Computed values

crystal  space group  system  functional  formation energy from the elements [eV per atom]
Zr40Si10N21  Amm2, orthorhombic  nonmagnetic calculation  r²SCAN  -1.41
Sc4GeTe4  C2/m, monoclinic  -  r²SCAN+rVV10  -1.34
Ga2AlAsTe2Se  Cm, monoclinic  -  r²SCAN+rVV10  -0.53
SrCa7Sn4Se16  C2/m, monoclinic  -  HSEsol  -1.42
Cu2ZnGeTe4  I-42m  -  r²SCAN+rVV10  -0.20
ZrPt8  I4/mmm, tetragonal  -  r²SCAN  -0.54
LuZrCo4B4  P4/mmm, tetragonal  -  r²SCAN  -0.57
Hf4C3N  R-3m, rhombohedral  -  r²SCAN  -1.34